DFT results

PBEsol predicts that CrVBi2 in P-3m1 has a density of 9.949 g/cm³, a mean distance to the nearest neighbour of 2.788 Å, a lattice constant a of 4.057 Å, a lattice constant c of 6.099 Å and a mean distance from the Bi site to its 6 nearest neighbours of 2.795 Å.
PBE predicts that rhombohedral MgZnTe$_{2}$ in R3m, no. 160 has a density of 4.476 g/cm³, a mean distance to the nearest neighbour of 2.715 Å, a lattice constant a of 4.479 Å, a lattice constant c of 22.10 Å and a mean distance from the Te site to its 4 nearest neighbours of 2.750 Å.
PBE gives gamma′-NbCo$_{3}$ ((001) biaxial strain, ε = -1%) a density of 9.465 g/cm³, a mean distance to the nearest neighbour of 2.541 Å, a shortest distance from Co to its first shell of neighbours of 2.541 Å, a longest distance from Co to its first shell of neighbours of 2.566 Å and a strain normal to the (001) plane of 0.961 %.
r2SCAN predicts that trigonal Zr$_{3}$Nb$_{3}$C$_{4}$ in P3m1, no. 156 has a density of 6.848 g/cm³, a mean distance to the nearest neighbour of 2.218 Å, a lattice constant a of 3.247 Å, a lattice constant c of 15.94 Å and a mean distance from the Zr site to its first shell of neighbours of 2.341 Å.
PBE predicts that Rh has a density of 12.16 g/cm³, a mean distance to the nearest neighbour of 2.709 Å, a lattice constant a of 3.831 Å and a mean distance from the Rh site to its 12 nearest neighbours of 2.709 Å. Experiment gives it a density of 12.44 g/cm³ (at STP) and a = 3.8 Å (cubic close packed, electrolytically deposited).
PBEsol predicts that Hf2ZrGeSe8 in R3m has a density of 7.432 g/cm³, a mean distance to the nearest neighbour of 2.674 Å, a lattice constant a of 4.924 Å, a lattice constant c of 36.79 Å and a mean distance from the Se site to its first shell of neighbours of 3.000 Å.
PBEsol gives In2GaSbAs2 in Imm2 a density of 5.572 g/cm³, a mean distance to the nearest neighbour of 2.600 Å, a lattice constant a of 4.299 Å, a lattice constant b of 4.324 Å, a lattice constant c of 18.31 Å and a mean distance from the Sb site to its 4 nearest neighbours of 2.706 Å.
PBEsol gives monoclinic InGa$_{3}$Al$_{3}$Sb$_{7}$ in Cm, no. 8 a density of 5.019 g/cm³, a mean distance to the nearest neighbour of 2.664 Å, a lattice constant a of 14.52 Å, a lattice constant b of 4.382 Å, a lattice constant c of 13.15 Å and a β of the conventional cell of 95.77 °.